First-principles data

formula	symmetry	method	result
Ba$_5$In$_5$O$_{12}$	P$\bar{1}$	r2SCAN	C11 140 GPa; C12 71.6 GPa; C13 74.4 GPa; C22 162 GPa; C23 72.5 GPa; C33 178 GPa
C$_{12}$H$_{21}$NO$_4$	P1	r²SCAN+rVV10	C24 -0.5 GPa; C25 1.3 GPa; C26 3.4 GPa; C34 -1.7 GPa; C35 5.4 GPa; C36 2.0 GPa
SnSO4	P21/c	r2SCAN	C46 1.2 GPa
Ag$_3$Sc$_3$HfS$_8$	C2/m	r2SCAN	C44 4.4 GPa; C55 12.8 GPa; C66 42.9 GPa; C15 -21.6 GPa; C25 -7.4 GPa; C35 -31.1 GPa
La$_3$SbTe$_2$	Immm	r²SCAN+rVV10	C44 16.5 GPa; C55 67.3 GPa; C66 16.7 GPa
Zr6CoSb2	P-62m	r2SCAN	C11 215 GPa; C12 85.0 GPa; C13 77.1 GPa; C33 192 GPa; C44 81.4 GPa
NiCrO3	P-1	r²SCAN+U	C24 12.7 GPa; C25 -7.9 GPa; C26 1.2 GPa; C34 6.7 GPa; C35 -3.2 GPa; C36 -4.7 GPa
In6Ge2IrO8	Fm-3m	r2SCAN	C11 183 GPa; C12 92.7 GPa; C44 43.2 GPa
scheelite SmVO$_4$	-	r2SCAN	C16 26.8 GPa
CaSc$_2$SiN$_4$	Cmcm	r2SCAN	C44 75.1 GPa; C55 127 GPa; C66 106 GPa
Ba$_2$Pd$_6$InP	R$\bar{3}$m	r2SCAN	C11 123 GPa; C12 63.5 GPa; C13 68.5 GPa; C33 98.9 GPa; C44 20.4 GPa; C14 -9.3 GPa
Fe$_2$TaTe$_3$	P2$_1$/m	r²SCAN+rVV10	C44 37.0 GPa; C55 23.3 GPa; C66 17.1 GPa; C15 4.9 GPa; C25 5.2 GPa; C35 25.1 GPa
BaPd(IO$_3$)$_4$	P1	r2SCAN	C45 0.1 GPa; C46 0.0 GPa; C56 0.4 GPa
IrPd$_3$Ge$_4$	Pm	r2SCAN	C46 -4.5 GPa
Mg$_3$BN$_3$	P4/mmm	r2SCAN	C11 294 GPa; C12 16.2 GPa; C13 53.2 GPa; C33 286 GPa; C44 29.5 GPa; C66 48.7 GPa
C$_{20}$H$_{36}$BrCuN$_4$	I$\bar{4}$m2	r²SCAN+rVV10	C11 20.3 GPa; C12 11.5 GPa; C13 7.0 GPa; C33 15.6 GPa; C44 3.0 GPa; C66 6.1 GPa
Na3CaB5O10	P-1	r2SCAN	C45 6.5 GPa; C46 4.9 GPa; C56 0.2 GPa
Mo$_2$C	P$\bar{3}$m1	r2SCAN	C11 497 GPa; C12 138 GPa; C13 198 GPa; C33 495 GPa; C44 135 GPa; C14 -20.1 GPa
Mn$_6$RuPt	P4/mmm	r2SCAN	C11 188 GPa; C12 102 GPa; C13 95.3 GPa; C33 184 GPa; C44 117 GPa; C66 115 GPa
Bi$_3$IrO$_7$	Cmcm	r2SCAN	C44 75.4 GPa; C55 66.0 GPa; C66 61.9 GPa
Ba$_2$Pd$_6$PtSb	C2/m	r2SCAN	C44 26.8 GPa; C55 34.0 GPa; C66 37.8 GPa; C15 -15.4 GPa; C25 -19.1 GPa; C35 -14.8 GPa
W$_3$FeB$_3$	Cmcm	r2SCAN	C11 552 GPa; C12 245 GPa; C13 204 GPa; C22 546 GPa; C23 240 GPa; C33 561 GPa
TaMoPt$_6$	Pmm2	r2SCAN	C44 120 GPa; C55 89.5 GPa; C66 61.7 GPa
C$_{18}$H$_{36}$La$_2$O$_{18}$S$_6$	P$\bar{1}$	r²SCAN+rVV10	C24 -2.3 GPa; C25 -2.6 GPa; C26 -5.0 GPa; C34 13.9 GPa; C35 -2.5 GPa; C36 3.1 GPa